Computed values

Calculations on SrTiTaIr2 (I-4m2) with r2SCAN meta-GGA yield a CIE L* of 71, an a* of 2, a b* (CIELAB color) of -1 and a chroma in the CIE L*a*b* colour space of 2.
With r2SCAN meta-GGA, we obtain for BaRh$_2$GaSn (I4mm) a CIE L* of 76, an a* of -1, a b* (CIELAB color) of 2 and a chroma in the CIE L*a*b* colour space of 2.
With r2SCAN meta-GGA, we obtain for MgAu2Ga (P63/mmc) a CIE L* of 85, an a* of -4, a b* (CIELAB color) of 8 and a chroma in the CIE L*a*b* colour space of 9.
With r²SCAN+rVV10, we obtain for indium(I) fluoride (Pnma) a CIE L* of 62, an a* of 1, a b* (CIELAB color) of -6 and a chroma in the CIE L*a*b* colour space of 6.
With r2SCAN meta-GGA, we obtain for Ti$_2$VW (F$\bar{4}$3m) a CIE L* of 77, an a* of 1, a b* (CIELAB color) of 2 and a chroma in the CIE L*a*b* colour space of 2.
With r2SCAN meta-GGA, we obtain for Li8AuCd3 (Cm) a CIE L* of 88, an a* of 5, a b* (CIELAB color) of 11 and a chroma in the CIE L*a*b* colour space of 13.
With r2SCAN meta-GGA, we obtain for La$_2$Pd$_2$SiP (P$\bar{6}$m2) a CIE L* of 67, an a* of 10, a b* (CIELAB color) of 0.00 and a chroma in the CIE L*a*b* colour space of 10.
Calculations on Rb$_4$Zn$_7$As$_7$ (Cmcm) with r²SCAN+rVV10 yield a CIE L* of 61, an a* of -1, a b* (CIELAB color) of -5 and a chroma in the CIE L*a*b* colour space of 5.
With r2SCAN meta-GGA, we obtain for Y$_2$Pd$_4$Zn$_5$ (Fmmm) a CIE L* of 78, an a* of 5, a b* (CIELAB color) of 8 and a chroma in the CIE L*a*b* colour space of 9.
Calculations on Fe2ZnAl3 (P4/mmm) with r2SCAN meta-GGA yield a CIE L* of 77, an a* of 3, a b* (CIELAB color) of 5 and a chroma in the CIE L*a*b* colour space of 5.
Calculations on La2Ag2Ga (C2/m) with r2SCAN meta-GGA yield a CIE L* of 80, an a* of 0.00, a b* (CIELAB color) of 6 and a chroma in the CIE L*a*b* colour space of 6.
With r2SCAN meta-GGA, we obtain for TiAgAl (Imma) a CIE L* of 77, an a* of 1, a b* (CIELAB color) of 7 and a chroma in the CIE L*a*b* colour space of 7.
Calculations on Y2ZrAg (P4/mmm) with r2SCAN meta-GGA yield a CIE L* of 80, an a* of 2, a b* (CIELAB color) of 4 and a chroma in the CIE L*a*b* colour space of 4.
With r2SCAN meta-GGA, we obtain for La$_2$PdPt$_4$Sb$_3$ (P$\bar{4}$m2) a CIE L* of 75, an a* of -3, a b* (CIELAB color) of 7 and a chroma in the CIE L*a*b* colour space of 8.
With r2SCAN meta-GGA, we obtain for Ag$_7$Au$_3$Al (P3m1) a CIE L* of 92, an a* of -2, a b* (CIELAB color) of 13 and a chroma in the CIE L*a*b* colour space of 13.
Calculations on La$_2$RhAgC (P4/mmm) with r2SCAN meta-GGA yield a CIE L* of 80, an a* of -4, a b* (CIELAB color) of 9 and a chroma in the CIE L*a*b* colour space of 10.
With r2SCAN meta-GGA, we obtain for In$_3$(BF$_4$)$_2$ (R$\bar{3}$m) a CIE L* of 52, an a* of -2, a b* (CIELAB color) of -11 and a chroma in the CIE L*a*b* colour space of 11.
With r2SCAN meta-GGA, we obtain for Ta$_5$Al$_3$C (P6$_3$/mcm) a CIE L* of 78, an a* of 0.00, a b* (CIELAB color) of 3 and a chroma in the CIE L*a*b* colour space of 3.
With r2SCAN meta-GGA, we obtain for VMoGaC (P$\bar{6}$m2) a CIE L* of 74, an a* of -1, a b* (CIELAB color) of -4 and a chroma in the CIE L*a*b* colour space of 4.
With r2SCAN meta-GGA, we obtain for TaW5 (C2/m) a CIE L* of 79, an a* of 2, a b* (CIELAB color) of 2 and a chroma in the CIE L*a*b* colour space of 3.
With r2SCAN meta-GGA, we obtain for Pd6AgAs (C2/m) a CIE L* of 81, an a* of 1, a b* (CIELAB color) of 5 and a chroma in the CIE L*a*b* colour space of 5.
With r2SCAN meta-GGA, we obtain for YNiIn$_4$ (Cmcm) a CIE L* of 83, an a* of 0.00, a b* (CIELAB color) of 1 and a chroma in the CIE L*a*b* colour space of 1.
Calculations on Ag2CuSiTe4 (I-4) with r²SCAN+rVV10 yield a CIE L* of 57, an a* of 1, a b* (CIELAB color) of -4 and a chroma in the CIE L*a*b* colour space of 4.
With r2SCAN meta-GGA, we obtain for Th$_2$Zn (I4/mcm) a CIE L* of 90, an a* of 0.00, a b* (CIELAB color) of 0.00 and a chroma in the CIE L*a*b* colour space of 0.00.